Formula; Symmetry; Case; Functional; Result
TaNbP2; C2; Ti on the Nb site (site 1 of 2), 16.7% Ti; r2SCAN meta-GGA; "lattice constant a 4.707 Å; lattice constant b 11.42 Å; lattice constant c 7.435 Å; mean distance from the doped site to its 6 nearest neighbours 2.520 Å; change in volume per atom -0.214 %"
Ba4Ir2O9; P-3m1; -; r2SCAN meta-GGA; "lattice constant a 5.855 Å; lattice constant c 8.044 Å"
Nb2CSe2; P-3m1; N on the C site, 11.1% N; r2SCAN+D3(BJ); "lattice constant a 3.320 Å; lattice constant c 9.013 Å; change in volume per atom -0.019 %"
CeIrGa3; Fmm2; -; r2SCAN meta-GGA; "lattice constant a 5.972 Å; lattice constant b 5.983 Å; lattice constant c 10.62 Å; density 9.477 g/cm³; mean distance to the nearest neighbour 2.581 Å; mean distance from Ce to its 16 nearest neighbours 3.312 Å"
Hf3NbMo2N6; R3; Zr substituting for Hf (site 3 of 3), 1 in 12; r2SCAN meta-GGA; "lattice constant a 5.163 Å; lattice constant c 17.33 Å; mean distance from the doped site to its 6 nearest neighbours 2.277 Å; change in volume per atom 0.145 %"
RhGeTe; Pbca; -; r2SCAN meta-GGA; "lattice constant a 6.390 Å; lattice constant b 6.427 Å; lattice constant c 11.60 Å; density 8.450 g/cm³; mean distance to the nearest neighbour 2.527 Å; shortest distance between two atoms 2.447 Å"
CsFeGaF6; P312; -; r2SCAN meta-GGA; "lattice constant a 5.386 Å; lattice constant c 6.449 Å"
Sc5SnBi4; I4/m; -; r2SCAN meta-GGA; "lattice constant a 9.470 Å; lattice constant c 5.988 Å; density 7.295 g/cm³; mean distance to the nearest neighbour 2.969 Å; shortest distance between two atoms 2.943 Å"
Al2O3; Pbcn; Cd on the Al site, 1 in 16; GGA-PBEsol; "lattice constant a 7.115 Å; lattice constant b 4.854 Å; lattice constant c 4.993 Å; mean distance from the doped site to its 6 nearest neighbours 2.171 Å; change in volume per atom 2.977 %"
CdZn4Se2Te3; R3m; -; HSE06 hybrid DFT; "lattice constant a 4.274 Å; lattice constant c 52.68 Å; density 5.468 g/cm³; mean distance to the nearest neighbour 2.576 Å; shortest distance between two atoms 2.465 Å"
pyrochlore In2Si2O7; -; Au on the Si site, 1 in 8; r2SCAN meta-GGA; "lattice constant a 9.559 Å; mean distance from the doped site to its 6 nearest neighbours 2.071 Å; change in volume per atom 3.638 %"
LaYAl2; Fm-3m; -; r2SCAN meta-GGA; lattice constant a 7.415 Å
GaAl2As3; P3m1; -; GGA-PBEsol; "lattice constant a 4.022 Å; lattice constant c 9.846 Å"
Mg2SiO4; Cmc21; Ir on the Mg site (4-fold site), 1 in 12; r2SCAN meta-GGA; "lattice constant a 2.769 Å; lattice constant b 9.406 Å; lattice constant c 9.527 Å; mean distance from the doped site to its 4 nearest neighbours 2.052 Å; change in volume per atom 2.216 %"
AgCu; R-3m; -; r2SCAN meta-GGA; "lattice constant a 2.772 Å; lattice constant c 65.56 Å"
Nb3GaC2; P63/mmc; Zr on the Nb site (3-fold site), 1 in 24; r2SCAN meta-GGA; "lattice constant a 3.134 Å; lattice constant c 18.95 Å; mean distance from the doped site to its 3 nearest neighbours 2.251 Å; change in volume per atom 0.697 %"
Ta4FeZn; P4/mcc; -; r2SCAN meta-GGA; "lattice constant a 6.192 Å; lattice constant c 5.055 Å; density 14.48 g/cm³; mean distance to the nearest neighbour 2.546 Å; shortest distance between two atoms 2.527 Å"
Na2BeS2; C2/c; N substituting for S, 1 in 12; HSE06 hybrid DFT; "lattice constant a 8.058 Å; lattice constant b 11.12 Å; lattice constant c 5.407 Å; mean distance from the doped site to its 2 nearest neighbours 1.690 Å; change in volume per atom -2.548 %"
MoRu5Al4; P4/mmm; In on the Al site (8-fold site), 1 in 16; r2SCAN meta-GGA; "lattice constant a 3.003 Å; lattice constant c 15.23 Å; mean distance from the doped site to its 8 nearest neighbours 2.666 Å; change in volume per atom 1.271 %"
Au7Zn; Fm-3m; In substituting for Zn, 1 in 4; r2SCAN meta-GGA; "lattice constant a 8.215 Å; mean distance from the doped site to its 12 nearest neighbours 2.960 Å; change in volume per atom 1.050 %"
Ni3N; P6322; P substituting for N, 25% P; r2SCAN meta-GGA; "lattice constant a 4.694 Å; lattice constant c 4.275 Å; mean distance from the doped site to its 6 nearest neighbours 2.114 Å; change in volume per atom 6.227 %"
YMoN3; Cmcm; -; r2SCAN meta-GGA; "lattice constant a 3.435 Å; lattice constant b 13.10 Å; lattice constant c 6.018 Å"
Cd2ZnSeTe2; P3m1; Cl on the Se site (next to 3 Cd and 1 Zn), 1 in 6; r2SCAN meta-GGA; "lattice constant a 4.448 Å; lattice constant c 21.81 Å; mean distance from the doped site to its 4 nearest neighbours 2.785 Å; change in volume per atom 1.005 %"
WMo2Ge4Si2; Fmm2; C substituting for Ge (next to 4 Ge, 2 Mo, 1 Si and 3 W), 8.33% C; r2SCAN meta-GGA; "lattice constant a 4.587 Å; lattice constant b 8.142 Å; lattice constant c 13.82 Å; mean distance from the doped site to its 10 nearest neighbours 2.684 Å; change in volume per atom -1.103 %"